Simulation summary

1. PdGeAs in F-43m, no. 216: MACE-MPA-0 (machine-learned potential) shear modulus (Hill average) 11.48 GPa, Young's modulus (Hill average) 32.94 GPa, elastic constant C11 109.1 GPa, elastic constant C12 70.55 GPa, elastic constant C44 8.01 GPa, Poisson's ratio (Hill average) 0.434
2. NiAgIn4 in I422, no. 97: PBE lowest optical phonon at the zone centre (negative if imaginary) 51.60 cm⁻¹
3. HoRu2Ge2 in I4/mmm, no. 139: PW91 density of states within about 0.2 eV of the Fermi level 3.966 states/eV per atom, spin polarisation near the Fermi level -86.01 %, largest spin moment on one atom 3.590 μB [expt.: ordered moment = 6.6 μB (for Ho)]
4. ordered In0.5Ga0.5P in Cm, no. 8: PBEsol hole mass (harmonic mean over directions) 0.169 m_e
5. Bi2Sb4Te9 in P-3m1, no. 164, (0001)-plane biaxial strain: -1.5%: PBE+D3(BJ) volume 31.5 Å³/atom
6. InGa3Al4N8 in Cm, +1.5% uniaxial strain along [001], other dimensions held: r2SCAN mean distance to the nearest neighbour 1.921 Å, shortest distance from N to its first shell of neighbours 1.838 Å, longest distance from N to its first shell of neighbours 2.138 Å
7. K4SrSe2F2 in P4/mmm, no. 123: PET-MAD-S 1.6+D3(BJ) (machine-learned potential) formation energy -1.92 eV/atom
8. CdHgZn6S8 in P3m1, no. 156: PBE0@PBE theoretical band gap 2.55 eV
9. BiPSTe2 in R3m, no. 160: HSE06 (remark: doubtful: the gap is so narrow that the bands may be crossed or inverted) theoretical band gap 0.05 eV
10. CoPt2Ni2Si4 in P3m1, no. 156, +1% axial strain in the [0001] direction: PBEsol density of states within about 0.2 eV of the Fermi level 0.477 states/eV per atom, energy relative to the unstrained cell 0.514 meV/atom, uniaxial stress, positive in tension 1.387 GPa
11. TiNbSe4 in Cmmm: optB88-vdW theoretical band gap 0.00 eV
12. CdGePAs in R3m, no. 160: PBE density of states within about 0.2 eV of the Fermi level 0.360 states/eV per atom, mean Fermi velocity 3.729 10⁵ m/s